{"compound": "Au2CdGeS4", "space_group": "Pmn21", "method": "TASK", "computed smallest direct gap [eV]": 2.156}
{"compound": "orthorhombic CoPd2Ni5", "space_group": "Cmmm", "method": "EAM (force field)", "lowest zone-center optical phonon frequency (negative if imaginary) [cm⁻¹]": 82.71}
{"compound": "tetragonal HfRu6Sn", "space_group": "P4/mmm", "method": "DFT-r2SCAN", "volume per atom [Å³/atom]": 15.1}
{"compound": "B20 CrGe", "method": "DFT-PBEsol", "net magnetization [μB per atom]": 0.37}
{"compound": "cubic LiHfRhSn", "space_group": "F-43m", "method": "DFT-HSE06", "lowest zone-center optical phonon frequency (negative if imaginary) [cm⁻¹]": 156.6}
{"compound": "monoclinic ZrSeS4", "space_group": "P2/m", "method": "rev-vdW-DF2", "ΔE_f [eV atom⁻¹]": -0.75}
{"compound": "monoclinic AsFCl2", "space_group": "Cm", "system": "pressurized to 1 GPa", "method": "optB88-vdW", "direction-averaged hole mass m_h (harmonic mean) [m_0]": 1.522}
{"compound": "orthorhombic LiCaCl3", "space_group": "Cmc21", "system": "[001], [010] shear strain component = +3.38%", "method": "DD-PBE0", "computed smallest direct gap [eV]": 8.252}
{"compound": "triclinic V2WO8", "space_group": "P1", "method": "DFT-PBEsol", "unit cell dimension a [angstrom]": 3.690, "unit-cell edge length b [angstrom]": 3.874, "lattice parameter c [angstrom]": 10.01, "volumetric mass density [g/cm^3]": 4.883, "average nearest-neighbor distance ⟨d_NN⟩ [angstrom]": 1.727}
{"compound": "Al2TeO6", "space_group": "P-31m", "method": "PET-OMat-S+D3(BJ) (machine-learned potential)", "incompressibility [GPa]": 226}
{"compound": "hexagonal Mo3InC2", "space_group": "P63/mmc", "method": "DFT-PBEsol", "lowest zone-center optical phonon frequency (negative if imaginary) [cm⁻¹]": 41.82}
{"compound": "monoclinic Sc4SbTe4", "space_group": "C2/m", "method": "r²SCAN+SOC", "density of states within about 0.2 eV of the Fermi energy [states/eV per atom]": 0.325}